| Crystal | Symmetry | Method | Remark | Calculated widest gap near the Fermi level [eV] |
|---|---|---|---|---|
| Fe2O7P2 | P2_1/c | r²SCAN0 | doubtful | 5.258 |